compound & system & method & remark & BE(F 1s) relative to E$_{vac}$ of the surface prior to adsorption (single-line experimental calibration) [eV] \\
\hline
fluorinated m-HfO$_2$($\bar{1}$11) at a coverage of 18.3 F atoms nm⁻² & F atom (in F3S, which has no bond to the surface; bonded to S; one of 3 alike) of reacted SF4 (split into F3S (with no bond to the surface) and F (on Hf)), coverage 0.76 per nm² & PBEsol ΔSCF on r2SCAN+rVV10 geometries & its lab check passed, but had no case like this; the surface is metastable, as it has a lower form; other products may be lower & 695.69 \\
AlN(0001), with three F for every four top Al atoms & F atom (bonded to Al of the surface) of reacted CF2 (split into C (on Al and N) and 2 × F (on Al)), coverage 1.00 per nm² & r2SCAN ΔSCF on r2SCAN+rVV10 geometries & its lab check passed, but had no case like this; the slab has an unscreened polarization field; the slab's own field lowers the top's lines by roughly 0.55 eV against the substrate's; other products may be lower & 690.62 \\
bare monoclinic ZrO2(-111) & F atom (bonded to N; one of 3 alike) of intact adsorbed NF3, coverage 0.75 per nm² & PBEsol ΔSCF on r2SCAN+rVV10 geometries & its lab check passed, but had no case like this; at best metastable, as a reacted form is lower; less sure, as electrons probably drifted into a level that the hole pulls down & 693.71 \\